Computed values

| crystal | symmetry | method | computed band gap [eV] |
|---|---|---|---|
| NaAlTe₂ | I4/mcm | HSE06 hybrid DFT | 2.02 |